First-principles data

According to PBEsol, Mn substituting for Sc at the coincidence interface of Al3Sc(111) with Ta-terminated WC-type TaN(0001) (one impurity atom per 0.87 nm², near-coincidence match of 1:4 surface cells, in-plane rotation 0°, misfit accommodated by straining TaN -1.6% and -1.6%) (remark: not checked against measurements; an idealized interface, with no sites tried inside the TaN) has a min E_seg vs. substitutional solute in bulk Al3Sc (E_seg < 0: segregation favored) of -0.63 eV.
At the RPBE+D4 level, W substituting for Al at the coincidence interface of Al3Sc(111) with two sheets of graphene (one solute atom per 0.87 nm², matched at 3:16 surface cells, rotated by 30°, graphene strained by 1.8% and 1.8%) (remark: not checked against measurements; an idealized interface, with no sites tried inside the graphene) shows a min E_seg vs. substitutional solute in bulk Al3Sc (E_seg < 0: segregation favored) of 0.14 eV.
According to r2SCAN, Cu substituting for Al at the coincidence interface of Al3Sc(111) with Ru(0001) (substituting on the most compressed Al site, one solute atom per 0.87 nm², matched at 3:13 surface cells, rotated by 16.1°, Ru strained by 2.7% and 2.7%) (remark: not checked against measurements; an idealized interface, with no sites tried inside the Ru) has an energy change on moving the solute from a substitutional site in bulk Al3Sc to the segregation site of 0.37 eV.
At the r2SCAN level, Ni substituting for Al at the Σ5 (310)[001] symmetric tilt grain boundary in L12 Al3Sc (substituting on the most compressed Al site, one solute atom per 1.06 nm²) (remark: not checked against measurements) shows an energy change on moving the solute from a substitutional site in bulk Al3Sc to the segregation site of -0.65 eV.
According to r2SCAN, S_Sc at the CSL interface between Al3Sc(111) and wurtzite AlN(000-1) with N termination of the AlN (substituting for Sc 1.3 Å from the interface plane, one solute atom per 1.16 nm², matched at 4:13 surface cells, rotated by 13.9°, AlN strained by 3.2% and 3.2%) (remark: not checked against measurements; an idealized interface, with no sites tried inside the AlN; the solute relaxes over 1 Å off that site) has an energy change on moving the solute from a substitutional site in bulk Al3Sc to the segregation site of -2.43 eV.
According to r2SCAN, W incorporated on an interfacial Al lattice site in a commensurate Al3Sc(111)/Ti(0001) heterostructure (Γ = 1/0.87 atoms/nm², 1:4 interface supercell, twisted by 0°, Ti lattice strained -1.6% and -1.6%) (remark: not checked against measurements; an idealized interface, with no sites tried inside the Ti) has a min E_seg vs. substitutional solute in bulk Al3Sc (E_seg < 0: segregation favored) of -0.09 eV.